SiAl7 (P4/mmm) by PET-OMat-S (machine-learned potential) → lowest zone-center optical phonon frequency (negative if imaginary) 97.05 1/cm
ZrAl2SrO6 (P4/mmm) by MACE-MPA-0+D3(BJ) (machine-learned potential) → lowest zone-center optical phonon frequency (negative if imaginary) -205.7 1/cm
AlLaBaO4 (I4mm) by r2SCAN → lowest zone-center optical phonon frequency (negative if imaginary) 106.2 1/cm
CuTi (P4/nmm) by PET-MAD-S 1.6 (machine-learned potential) → lowest zone-center optical phonon frequency (negative if imaginary) 175.8 1/cm